{"compound": "ruthenium monosilicide", "space_group": "Pm-3m", "system": "substrate-free layer, 0.82 nm thick, parallel to the (110) plane, 4-monolayer film, J ∥ [001], 300 K", "method": "RPBE on rescaled r2SCAN geometries", "remark": "not checked against measurements", "Sharvin conductance per width GSh/W at a Fermi-level offset of -0.2 eV [G₀/nm]": 8.01, "Sharvin conductance per width GSh/W at a Fermi-level offset of -0.1 eV [G₀/nm]": 8.20, "Sharvin conductance per width GSh/W at a Fermi-level offset of +0.1 eV [G₀/nm]": 8.52, "Sharvin conductance per width GSh/W at a Fermi-level offset of +0.2 eV [G₀/nm]": 8.43}
{"compound": "Zr(NEtMe)4 adsorbed on hydroxylated anatase TiO2(001), with 4.7 terminal OH per nm²", "system": "coverage 0.39 per nm², reacted: ZrC12H34N4 (with H2 from the surface, on O)", "method": "r2SCAN+rVV10", "remark": "not checked against measurements; the real surface's reconstruction is left out; other products may be lower", "reactive chemisorption energy, gas-phase reference (negative = exothermic) [eV]": -3.25}
{"compound": "free-standing (10-10)-cut membrane of corundum-structured Al2O3 (R-3c) comprising 9 cationic layers", "system": "4.8 x 4.8 x 13.0 Å reference cell for hkl, uncovered surfaces", "method": "r2SCAN+rVV10", "remark": "not checked against measurements", "surface energy γ (mean of both faces) [J/m2]": 2.66, "energy relative to the bulk α (corundum, R-3c) phase [meV per cation]": 568.1, "absolute difference in E_vac between the top and bottom surfaces [eV]": 0.00}
{"compound": "loss of one H atom from adsorbed HCHO to the Co/Si-terminated CoSi2(110) surface, leaving HCO* and H*", "method": "optB88-vdW//rev-vdW-DF2", "remark": "not checked against measurements", "reaction energy at infinite separation of the adsorbed species [eV]": 0.67}
{"compound": "SiCl4 on Si-terminated TiSi(210) (b < c < a setting)", "method": "detailed balance with unit sticking on optB88-vdW//rev-vdW-DF2", "remark": "the same calculation in rev-vdW-DF2 missed its lab check on binding energies", "desorption rate constant at 200 °C, log10(k/s⁻¹)": 9.4, "desorption rate constant at 300 °C, log10(k/s⁻¹)": 10.4, "desorption rate constant at 400 °C, log10(k/s⁻¹)": 11.1}
{"compound": "diamond (carbon)", "system": "(V_{C}–H_{i}) defect complex, charge 0, spin 3/2, about C3v symmetry, nucleus: C with 3 C at 1.49 Å, with the most spin, mean of 3 alike", "method": "PBEsol on HSE06 geometries", "remark": "a state with opposed spins is lower; not HSE06's ground state", "carbon-13 contact hyperfine coupling [MHz]": 49.7, "dipolar part of the ¹³C hyperfine interaction, (A∥ − A_iso)/2 [MHz]": 22.1, "net unpaired spin inside the atomic Voronoi polyhedron [electrons]": 0.584}
{"compound": "Rh(acac)3 adsorbed on Al/Rh-terminated RhAl(110)", "system": "acac: acetylacetonate", "method": "detailed balance with unit sticking on optB88-vdW//rev-vdW-DF2", "remark": "the same calculation in rev-vdW-DF2 missed its lab check on binding energies", "desorption rate constant at 200 °C, log10(k/s⁻¹)": 7.6, "desorption rate constant at 300 °C, log10(k/s⁻¹)": 10.0, "desorption rate constant at 400 °C, log10(k/s⁻¹)": 11.6}
{"compound": "RuAl (CsCl structure) Σ3 (111)[1-10] STGB containing Co substituted for Al", "system": "solute coverage of 1.62 nm⁻²", "method": "r²SCAN", "remark": "not checked against measurements", "segregation energy relative to the equivalent site in bulk RuAl (negative if bound), most stable site [eV]": -0.19}
{"compound": "TiN(001)/m-HfO2(010)/TiN(001) stack with 3.7 excess O nm⁻² and an interstitial H", "system": "2.2 Å from the outermost electrode layer at interface 1, areal density 9.4×10¹³ cm⁻²", "method": "HSE", "remark": "one site in one model", "defect-induced gain in Bader electrons of the electrode": 0.50, "charge state of the H atom by Bader charge partitioning [e]": 0.61}
{"compound": "(101) face of alpha-cristobalite SiO2 carrying 4.9 hydroxyls per square nanometre as single silanols", "system": "Br atom (in Br3Hf; bonded to Hf; accepting an H bond from O; one of 3 alike) of the adsorbed product of the step O-H* + HfBr4 → O-HfBr3* + HBr, θ = 0.61 nm⁻²", "method": "HSE06 ΔSCF on r2SCAN+rVV10 geometries", "remark": "its lab check passed, but had no case like this; the product may have lower forms", "bromine 3d5/2 ionisation energy referred to the adsorbate-free surface's vacuum level after calibration against a single measured line [eV]": 75.04}
{"compound": "(Al, H) co-doped rutile TiO2 (1 Ti-site Al and 1 interstitial H in 8 f.u.)", "system": "lowest-energy ordering identified, epitaxial (001) film strained biaxially by 0%, P1, parent rutile axes with a ≤ b, single-domain state at T = 0 K, strain held fixed", "method": "GGA-PBEsol", "remark": "the same calculation in r2SCAN+rVV10 missed its lab check; undoped rutile TiO2 comes out much too soft", "secant permittivity along the film normal between ±1 MV/cm": 153, "induced out-of-plane polarisation at a field of 1 MV/cm, in the stiffer sense [μC/cm2]": 13.39, "out-of-plane Wst at 1 MV/cm (stiffer field polarity) [J/cm³]": 6.21}
{"compound": "a-Ga-Zn-O (cation ratio Ga:Zn = 1:2)", "system": "O atom (bonded to 1 Ga and 3 Zn at 1.84 to 2.12 Å), non-defective cell, melt-quench realization 2", "method": "r2SCAN with semicore states", "remark": "such values missed their lab check; a learned potential made the glass", "electric quadrupole coupling constant C_Q of the O-17 nucleus [MHz]": -4.27}
{"compound": "gas-phase oxidative-addition pathway from Pt(CH3)2 + SiH2Cl2 to Pt(SiH2Cl)(CH3)2Cl", "method": "r2SCAN-D4//ωB97X-D3(BJ)", "remark": "the same calculation in ωB97M-V missed its lab check on transition metals' reaction enthalpies", "ΔHr(T = 298 K) [kJ mol⁻¹]": -96.7}
{"compound": "CHC* dissociation into CH* and C* on Ni(111)", "method": "harmonic transition-state theory on rev-vdW-DF2", "remark": "this method missed its lab check on barriers", "log10 k_fwd (s⁻¹) at 200 °C": -0.6, "log10 k_fwd (s⁻¹) at 300 °C": 1.7, "log10 k_fwd (s⁻¹) at 400 °C": 3.4, "300 °C reverse rate constant per site at unit coverages, log10(k/s⁻¹)": 5.6}
{"compound": "initially bare NiSi(010), in the setting Pnma, whose b is the shortest axis, after adsorbing 7.1 Cl per nm²", "system": "1.13 nm² cell", "method": "r2SCAN+rVV10", "remark": "a rebuilt layer, which a real surface needn't reach; from a provisional projection; the starting surface has a lower form", "mean back-bond ICOHP before the modification step for surface silicon that takes up 1 added Cl (only bonds to nickel and silicon that remain intact) [eV]": -2.13, "mean ICOHP of the unbroken Si–Ni and Si–Si backbonds after surface modification (surface Si bound to 1 of the added Cl atoms) [eV]": -2.19}
{"compound": "amorphous 4:1:1 indium-gallium-zinc oxide", "system": "O atom (bonded to 3 In; 3.80 Å from the defect) at an O vacancy holding two H (charge +2; as one H on metal and a hydroxyl; the missing O was bonded to 4 In; nearest metals In at 2.1 Å, In at 2.2 Å, In at 2.3 Å, In at 2.7 Å and In at 3.6 Å)", "method": "r²SCAN", "remark": "not checked against measurements; a learned potential made the glass; includes a lasting rearrangement of the glass; without the cell's charged background, about 0.2 eV higher per unit of positive charge; with the core hole its sign may differ", "O 1s binding energy shift in the initial-state approximation, relative to the O mean in the pristine film [eV]": -0.22, "O 1s binding energy shift in the initial-state approximation, relative to the same atom without the defect [eV]": -0.03}
{"compound": "OsAl", "space_group": "Pm-3m", "system": "stoichiometric composition", "method": "RPBE + transition-state theory with r2SCAN vibrations", "remark": "the same calculation in r2SCAN missed its lab check on diffusion in compounds; uses lower magnetic states in which it wasn't relaxed; a lower path may exist", "Arrhenius activation energy of the Os net-transport diffusion coefficient (not the tracer one) at 300 °C [eV]": 4.06, "log₁₀ of the Os diffusivity for net mass transport (not the tracer diffusivity) in cm²/s at 100 °C": -56.3, "log₁₀ of the Os diffusivity for net mass transport (not the tracer diffusivity) in cm²/s at 300 °C": -37.2, "log₁₀ of the Os diffusivity for net mass transport (not the tracer diffusivity) in cm²/s at 400 °C": -31.9}
{"compound": "4H-silicon carbide", "system": "(Al_{Si}–V_{C}) defect complex, 4H polytype, charge 0, spin 1/2, on the hexagonal site of C and the quasi-cubic site of Si, about Cs symmetry, nucleus: Si with 3 C at 1.87 to 1.90 Å, 3.22 Å from the atom with the most spin, mean of 2 alike", "method": "HSE", "net unpaired spin inside the atomic Voronoi polyhedron [electrons]": 0.100, "s-orbital spin population in the atom's PAW sphere [electrons]": 0.007, "local p-channel spin population (PAW-sphere projection) [electrons]": 0.027, "d-orbital spin population in the atom's PAW sphere [electrons]": 0.006}
{"compound": "wurtzite AlN co-doped with Ca (16.7% of cation sites) and Zr (16.7% of cation sites)", "system": "zero pressure, one Al32Ca8Zr8N48 SQS, single-domain state", "method": "LDA", "remark": "not checked against measurements", "e33 [C m⁻²]": 2.08, "e31 [C m⁻²]": -0.78, "e15 [C m⁻²]": -0.36, "piezoelectric modulus e31,f of a laterally clamped film [C m⁻²]": -2.01}
{"compound": "the gas-phase reaction MoCl2(OiPr)3 → MoCl(OiPr)3 + Cl", "method": "a collision-limit estimate on r2SCAN-D4//PBE0-D3(BJ)", "remark": "not checked against measurements", "upper-limit estimate of log10(k∞ / s⁻¹) at T = 200 °C": -17.9, "upper-limit estimate of log10(k∞ / s⁻¹) at T = 300 °C": -11.9, "upper-limit estimate of log10(k∞ / s⁻¹) at T = 400 °C": -7.7}
{"compound": "N2H4 on Mo(110) in the presence of preadsorbed Cp (1.7 × 10¹⁴ cm⁻²)", "system": "supercell area of 1.75 nm²", "method": "rev-vdW-DF2", "nearest-neighbour N_ads–Mo_surf distance [Å]": 2.28, "intramolecular N–H bond length of the adsorbed species [Å]": 1.03, "d(N–N) in the adsorbate [Å]": 1.46}
{"compound": "Σ53 (6-41)[11-2] symmetric tilt grain boundary in fcc Al", "method": "r²SCAN", "radius of the largest interstitial hole, to the nearest nucleus [Å]": 2.14}
{"compound": "amorphous 2:1:1 indium-gallium-zinc oxide", "system": "36 In atoms, non-defective cell, melt-quench realization 7", "method": "r²SCAN", "remark": "not checked against measurements; a learned potential made the glass", "mean In 1s core-level binding-energy shift in the initial-state approximation for the 3 sites bonded to 4 O, with respect to the mean of all In sites [eV]": 0.24, "mean In 1s core-level binding-energy shift in the initial-state approximation for the 17 sites bonded to 5 O, with respect to the mean of all In sites [eV]": 0.06, "mean In 1s core-level binding-energy shift in the initial-state approximation for the 16 sites bonded to 6 O, with respect to the mean of all In sites [eV]": -0.11}
{"compound": "wurtzite AlN", "space_group": "P63mc", "system": "Sn on Al's site, charge -1, no free-carrier scattering, 1e20 defects/cm³, averaged over directions", "method": "PBEsol (partly with r2SCAN force constants) + T-matrix and Boltzmann transport", "remark": "the same calculation in r2SCAN missed its lab check on dopants that give free carriers; the defect's scattering is probably a little low", "decrease in the lattice contribution to the thermal conductivity at 300 K [%]": 72, "increase in thermal resistivity at 300 K [m K/kW]": 8.3}
{"compound": "polar orthorhombic (Pca21) Hf0.5Zr0.5O2", "system": "(001) film at +1% biaxial strain, one quasi-random Hf16Zr16O64 cell, single domain, axis 1 the long one and 3 along the polarization as counted from fluorite", "method": "r2SCAN+rVV10", "remark": "not checked against measurements", "elastic stiffness C11 [GPa]": 344, "elastic stiffness C22 [GPa]": 394, "elastic stiffness C33 [GPa]": 374, "elastic stiffness C23 [GPa]": 121, "elastic stiffness C13 [GPa]": 97, "elastic stiffness C12 [GPa]": 122}
{"compound": "gas-phase dissociative electron attachment e⁻ + SiMe3(OiPr) → SiMe2(OiPr)⁻ + CH3", "method": "B2GP-PLYP-D3(BJ)//ωB97X-D3(BJ)", "remark": "not checked against measurements", "reaction threshold energy from thermochemistry at 0 K [eV]": 2.99}
{"compound": "bare Ru(0001) surface", "system": "Al atom (in C2H6Al; bonded to 2 C, and to 3 Ru of the surface) of the adsorbed product of the step AlMe3 → AlMe2* + Me*, θ = 0.99 nm⁻²", "method": "r2SCAN on r2SCAN+rVV10 geometries", "remark": "the product may have lower forms", "ground-state Bader charge of Al [e]": 2.03, "Bader atomic charge q(Al) in the core-hole final state, hole charge counted [e]": 1.23, "core-hole-induced increase in the adsorbate's Bader electron count (overestimates CT)": 1.55}
{"compound": "layered hexagonal GaN doped with 25 cat% Y, held flat", "system": "fully relaxed Ga36Y12N48 supercell, one special quasi-random structure", "method": "r2SCAN+rVV10", "volume/cation [Å^3]": 24.96, "ratio of lattice constants c/a": 1.370}
{"compound": "diffusion of the interstitial O along the coincidence interface of Al3Sc(111) with O-terminated α-quartz SiO2(0001)", "system": "matched at 3:4 surface cells, rotated by 30°, SiO2 strained by 1.7% and 1.7%", "method": "RPBE", "remark": "the same calculation in r2SCAN missed its lab check; an idealized interface; a lower structure may exist", "[10-1] migration barrier [eV]": 1.74, "[-12-1] migration barrier [eV]": 1.74, "lowest-direction migration energy relative to bulk [eV]": 1.22, "migration barrier in the easiest direction minus the bulk's, plus the segregation energy [eV]": -1.08}
{"compound": "the gas-phase dissociative ionization e⁻ + FeCpCl(CO)2 → FeCp(CO)2 + Cl⁺ + 2 e⁻", "method": "PBE0-D3(BJ)//ωB97X-D3(BJ)", "remark": "not checked against measurements", "reaction threshold energy from thermochemistry at 0 K [eV]": 15.84}
{"compound": "HfO2 (amorphous, 6.7 surface OH per nm²)", "system": "reacted hexafluoroacetylacetone (enol) (split into C5HF6O2 (on Hf) and H (on O)), θ = 0.84 nm⁻²", "method": "r2SCAN on r2SCAN+rVV10 geometries", "remark": "one small patch, and a learned potential made the glass; other products may be lower", "E_vac(with adsorbate) − E_vac(without adsorbate) [eV]": 0.35}
{"compound": "dissociation of adsorbed SiClI2 into adsorbed SiI2 and adsorbed Cl on the Si-terminated (021) surface of C49-TiSi2 (indexed with a < c < b)", "method": "harmonic transition-state theory on optB88-vdW//rev-vdW-DF2", "remark": "the same calculation in rev-vdW-DF2 missed its lab check on barriers; the surface itself rearranges; an adsorbate has partly split; the barrier may be far too high, as the path may not begin at the reactant's lowest pose", "log10 k_fwd (s⁻¹) at 200 °C": 5.4, "log10 k_fwd (s⁻¹) at 300 °C": 6.7, "log10 k_fwd (s⁻¹) at 400 °C": 7.5}